vacuum-separated ZrO₂ (100) slab containing 6 cation planes and constructed from the nonpolar orthorhombic structure (space group Pbcn), clean surfaces, biaxial strain ε = +3%, indices of the 5.0 × 5.6 × 5.2 Å bulk cell; r2SCAN+rVV10 (remark: this method missed its lab check; the Pbcn crystal isn't quite a minimum); change from the bulk in the spacing between cation layers 1 and 2 (counted from the surface, mean of both faces) -0.6 %; change from the bulk in the spacing between cation layers 2 and 3 (counted from the surface, mean of both faces) 0.1 %; change from the bulk in the spacing between cation layers 3 and 4 (counted from the surface, mean of both faces) -0.1 %
a free-standing (100) film of 6 cation layers cut from polar orthorhombic (Pca21) Hf0.5Zr0.5O2, polar axis c, Hf and Zr in alternate planes, 1×2 cell, bare; r2SCAN+rVV10 (remark: this method missed its lab check); change from the bulk in the spacing between cation layers 1 and 2 (counted from the polarization's positive face) 1.1 %; change from the bulk in the spacing between cation layers 2 and 3 (counted from the polarization's positive face) 0.8 %; change from the bulk in the spacing between cation layers 3 and 4 (counted from the polarization's positive face) 0.5 %; change from the bulk in the spacing between cation layers 4 and 5 (counted from the polarization's positive face) 0.8 %; change from the bulk in the spacing between cation layers 5 and 6 (counted from the polarization's positive face) 1.5 %
unsupported (111) nanosheet comprising 5 cationic layers of orthorhombic Pca21-HfO₂, c as the polar axis, uptake of 1 H₂O per surface plus transfer of 1 H⁺ from the positive to the negative surface, cell area 45 Å²; r2SCAN+rVV10 (remark: not checked against measurements); change from the bulk in the spacing between cation layers 1 and 2 (counted from the polarization's positive face) 0.4 %; change from the bulk in the spacing between cation layers 2 and 3 (counted from the polarization's positive face) -0.2 %; change from the bulk in the spacing between cation layers 3 and 4 (counted from the polarization's positive face) 0.0 %; change from the bulk in the spacing between cation layers 4 and 5 (counted from the polarization's positive face) -0.1 %
a free-standing (101) film of 6 cation layers cut from rutile (P42/mnm) GeO2, at -2% biaxial strain, bare; r2SCAN+rVV10 (remark: this method missed its lab check); change from the bulk in the spacing between cation layers 1 and 2 (counted from the surface, mean of both faces) -1.9 %; change from the bulk in the spacing between cation layers 2 and 3 (counted from the surface, mean of both faces) 0.6 %; change from the bulk in the spacing between cation layers 3 and 4 (counted from the surface, mean of both faces) -0.3 %